Task: estimate the optB88-vdW//rev-vdW-DF2 result for the reaction BCl* + H* → HCl* + B* on Ru(0001) (remark: not checked against measurements).
Answer: ΔrE for separately adsorbed species 1.64 eV